Simulation summary

Formula  System  Method  Remark  Result
H2SO4 attack on a MoO2(OH)-OMoO2OH cluster representing MoO3 with Mo–O bond rupture in aqueous medium  1 M pre-complexed etchant, +3 explicit H2O, new metal-ligand bond forms first  ωB97M-V/SMD//B3LYP-D4  this method missed its lab check; no saddle was found, so a constrained structure stands in for it; includes the metal's uptake of water; the metal may hold too few waters; forms with a further bridge, which can be much lower, were left out  TS2 electronic energy (Mo-O bond breaks, vs. free reactants) -27.7 kJ mol⁻¹
oxidation of the Ge–H bond in the germanium cluster model Ge(GeH3)F2-H by HO2⁻ in water  3 additional explicit water molecules, 1 M etchant, stepwise oxidation  ωB97M-V/SMD//B3LYP-D4  this method missed its lab check; probably too high, as this functional overestimates saddles with a long O-O bond  electronic energy of the second transition state relative to the separated reactants (H-O forms, Ge-H breaks, O-O breaks and H transfer) 34.1 kJ/mol
reaction in which H3PO4 cleaves the Zr–N bond of Zr(OH)3-NHZr(OH)3, a model fragment of an oxidised zirconium nitride surface, in an aqueous medium  plus 3 explicit H2O, etchant conc. 1 M, route beginning with attachment of the incoming group to the metal  ωB97M-V/SMD//B3LYP-D4  this method missed its lab check; no saddle was found, so a constrained structure stands in for it; includes the metal's uptake of water; the metal may hold too few waters; forms with a further bridge, which can be much lower, were left out  TS2 electronic energy (Zr-N bond breaks, vs. free reactants) -204.8 kJ mol⁻¹
Ga(OH)2(H2O)–AsH2 + H3O⁺(aq) (Ga–As acid hydrolysis, GaAs cluster model)  4 extra explicit H2O, [etchant] = 1 M, hydrolysis pathway  ωB97M-V/SMD//B3LYP-D4  this method missed its lab check; no saddle was found, so a constrained structure stands in for it; includes the metal's uptake of water; the metal may hold too few waters  TS2 electronic energy (Ga-As bond breaks, vs. free reactants) -58.0 kJ mol⁻¹
breaking of the Si-O bond in a cluster model of SiO2, Si(OSiH3)3-OSiH3, on reaction with HF2⁻ in the aqueous phase  associative attack at 1 molar etchant, with 3 more water molecules included explicitly  ωB97M-V/SMD//B3LYP-D4  this method missed its lab check; the vibrations don't confirm a saddle  electronic energy of the second transition state (hydrogen transfer) with respect to the isolated reactants -34.3 kJ mol⁻¹
HF attack on a Ge(OH)3-SnH3 cluster representing GeSn with Ge–Sn bond rupture in aqueous medium  associative attack at 1 molar etchant, with 3 more water molecules included explicitly  ωB97M-V/SMD//B3LYP-D4  this method missed its lab check; the vibrations don't confirm a saddle  TS2 electronic energy (Ge-Sn bond breaks, vs. free reactants) 71.0 kJ mol⁻¹
aqueous cleavage of the Si-C bond of Si(OH)3-C2H5 (a cluster model of a low-k film, as made or after a plasma) by water  3 further explicit waters, in pure water, dissociative path  ωB97M-V/SMD//B3LYP-D4  this method missed its lab check; no saddle was found, so a constrained structure stands in for it  relative electronic energy of TS2 (Si–O bond forming, separated reactants = 0) 99.4 kJ mol⁻¹
aqueous cleavage of the As-O bond of As(OH)2-OAs(OH)2 (a cluster model of the native oxide of a III-V compound of As) by water  associative pathway in pure water, 3 extra explicit H2O  ωB97M-V/SMD//B3LYP-D4  this method missed its lab check; no saddle was found, so a constrained structure stands in for it  TS2 electronic energy (As-O bond breaks, vs. free reactants) 38.6 kJ mol⁻¹
Si–N scission by HF2⁻(aq) in SiH3-NHSiH3 (H-rich nitride/polysilazane cluster model)  associative attack at 1 molar etchant, with 3 more water molecules included explicitly  ωB97M-V/SMD//B3LYP-D4  this method missed its lab check; no saddle was found, so a constrained structure stands in for it  TS2 electronic energy (Si-N bond breaks, vs. free reactants) -36.4 kJ mol⁻¹
aqueous cleavage of the Sb-O bond of Sb(OH)2-OSb(OH)2 (a cluster model of the native oxide of a III-V compound of Sb) by H2O2 (keeping its O-O bond)  associative attack at 1 molar etchant, with 3 more water molecules included explicitly  ωB97M-V/SMD//B3LYP-D4  this method missed its lab check; no saddle was found, so a constrained structure stands in for it  TS2 electronic energy (Sb-O bond breaks, vs. free reactants) -23.5 kJ mol⁻¹
hydrolysis of the Ge–S bond in the GeS2 cluster model GeH2(OH)-SGeH3 by H2O in aqueous solution  associative pathway in pure water, 3 extra explicit H2O  ωB97M-V/SMD//B3LYP-D4  this method missed its lab check; no saddle was found, so a constrained structure stands in for it  TS2 electronic energy (Ge-S bond breaks, vs. free reactants) 45.6 kJ mol⁻¹
the aqueous cleavage of the Si-Si bond of SiH-Si across the dimer of a nine-atom cage cut from Si(100) and capped with H (a cluster model of silicon) by F⁻  3 further explicit waters, etchant at 1 mol/L, associative path  ωB97M-V/SMD//B3LYP-D4  this method missed its lab check; no saddle was found, so a constrained structure stands in for it  second-transition-state electronic energy ΔE measured from the isolated reactants (Si–Si bond scission) 1.3 kJ mol⁻¹; TS3 electronic energy referenced to the free reactants (Si-O bond-forming step) 8.6 kJ mol⁻¹
aqueous oxidation of the Si-C bond of Si(OH)3-CH2SiH3 (a cluster model of SiC or SiCO) by H2SO5  +3 explicit H2O, [preassociated etchant] = 1 M, stepwise oxidation  ωB97M-V/SMD//B3LYP-D4  this method missed its lab check; probably too high, as this functional overestimates saddles with a long O-O bond  electronic energy of the second transition state relative to the separated reactants (C-O forms, Si-C breaks, O-O breaks and H transfer) 85.9 kJ/mol
aqueous oxidation of the Si-C bond of Si(OH)3-CH3 (a cluster model of a low-k organosilicate) by HO2⁻  3 additional explicit water molecules, 1 M etchant, stepwise oxidation  ωB97M-V/SMD//B3LYP-D4  this method missed its lab check; probably too high, as this functional overestimates saddles with a long O-O bond  electronic energy of the second transition state relative to the separated reactants (C-O forms, Si-C breaks, O-O breaks and H transfer) 53.1 kJ/mol